First-principles data

## triclinic In2HgTe2 (P-1), substitutional Pb impurity at the In site (Pb_In) (next to 2 Hg and 4 Te), 1 of 12 replaced
DFT-r2SCAN results
lattice constant a: 4.308 Å
lattice constant b: 6.243 Å
lattice constant c: 11.68 Å
mean distance from the doped site to its 6 nearest neighbours: 3.163 Å
change in volume per atom: 0.945 %

## tetragonal MnFeCoPt (P4mm), substitutional Ni impurity at the Mn site (Ni_Mn) (next to 1 Co, 8 Fe and 5 Mn), doped with 16.7% nickel
DFT-PBEsol results
lattice constant a: 2.730 Å
lattice constant c: 19.61 Å
mean distance from the doped site to its 14 nearest neighbours: 2.583 Å
change in volume per atom: 0.547 %

## Sr2SnO4 (P42/ncm), C substituting for O (site 1 of 3), 1 in 16
DFT-r2SCAN results
lattice constant a: 5.839 Å
lattice constant c: 12.49 Å
mean distance from the doped site to its 2 nearest neighbours: 2.135 Å
change in volume per atom: 2.201 %

## AgNCO (P21/m), Se substituting for N, 1 in 12
r2SCAN+D3(BJ) results
lattice constant a: 3.332 Å
lattice constant b: 6.436 Å
lattice constant c: 5.535 Å
mean distance from the doped site to its nearest neighbour: 1.738 Å
change in volume per atom: 4.542 %

## Zr4AuGa (P4/mcc)
DFT-r2SCAN results
lattice constant a: 6.786 Å
lattice constant c: 5.413 Å

## trigonal Ba3Sc2ZrO9 (P-3m1), substitutional Y impurity at the Sc site (Y_Sc), 1 of 4 replaced
DFT-r2SCAN results
lattice constant a: 5.973 Å
lattice constant c: 7.343 Å
mean distance from the doped site to its 6 nearest neighbours: 2.213 Å
change in volume per atom: 2.822 %

## pseudowollastonite-type strontium metasilicate, substitutional Sc impurity at the Sr site (Sc_Sr) (site 1 of 2), 1 of 6 replaced
DFT-r2SCAN results
lattice constant a: 11.94 Å
lattice constant b: 7.105 Å
lattice constant c: 10.90 Å
mean distance from the doped site to its 8 nearest neighbours: 2.521 Å
change in volume per atom: -3.336 %

## tavorite-type LiFeSO4F, substitutional Nb impurity at the S site (Nb_S), 1 of 4 replaced
DFT-r2SCAN results
lattice constant a: 5.251 Å
lattice constant b: 5.512 Å
lattice constant c: 7.401 Å
mean distance from the doped site to its 4 nearest neighbours: 1.843 Å
change in volume per atom: 3.620 %

## tetragonal ordered Zr0.5Ti0.5PdCuIn (P-4m2), substitutional Ge impurity at the In site (Ge_In) (14-fold site), 1 of 8 replaced
DFT-r2SCAN results
lattice constant a: 4.473 Å
lattice constant c: 6.502 Å
mean distance from the doped site to its 14 nearest neighbours: 2.932 Å
change in volume per atom: -0.981 %

## orthorhombic BSF (Amm2)
rVV10 results
lattice constant a: 2.992 Å
lattice constant b: 6.358 Å
lattice constant c: 5.411 Å

## Ti2Pd2InSb (Fdd2)
DFT-r2SCAN results
lattice constant a: 8.718 Å
lattice constant b: 8.720 Å
lattice constant c: 12.38 Å

## HgGa2S2Se2 (C2)
DFT-r2SCAN results
lattice constant a: 7.961 Å
lattice constant b: 10.53 Å
lattice constant c: 5.654 Å

## tetragonal ordered CaPd2Ge1.5Si0.5 (P-4m2)
DFT-r2SCAN results
lattice constant a: 4.230 Å
lattice constant c: 10.29 Å

## monoclinic Au3Ag2Sn2 (C2/m)
DFT-PBEsol results
lattice constant a: 10.00 Å
lattice constant b: 4.165 Å
lattice constant c: 6.554 Å

## tetragonal CaCo4In6 (I-42m)
DFT-r2SCAN results
lattice constant a: 6.760 Å
lattice constant c: 9.561 Å
density: 7.332 g/cm³
mean distance to the nearest neighbour: 2.570 Å
shortest distance between two atoms: 2.327 Å

## tetragonal Ba3In2O5Se (P4/mmm)
DFT-HSE06 results
lattice constant a: 4.213 Å
lattice constant c: 11.74 Å
density: 6.381 g/cm³
mean distance to the nearest neighbour: 2.418 Å
mean distance from Se to its 22 nearest neighbours: 3.868 Å